Computed values

a-InGaZnO₄ (cooling rate 270 K/ps), In atom (bonded to 6 O; 3.86 Å from the defect) at an O vacancy (charge +2; the missing O was bonded to 1 In and 3 Zn; nearest metals Zn at 1.9 Å, Zn at 2.1 Å, In at 2.6 Å, Zn at 2.9 Å and Ga at 3.3 Å) by HSE06 on r²SCAN geometries (remark: such values missed their lab check, which had only other elements; a learned potential made the glass; includes a lasting rearrangement of the glass) => ¹¹⁵In NMR quadrupolar coupling parameter C_Q -104 MHz
amorphous 3:1:1 indium-gallium-zinc oxide, In atom (bonded to 5 O at 2.03 to 2.31 Å), defect-free, quenched sample 1 by HSE06 on r²SCAN geometries (remark: such values missed their lab check, which had only other elements; a learned potential made the glass) => ¹¹⁵In NMR quadrupolar coupling parameter C_Q -249 MHz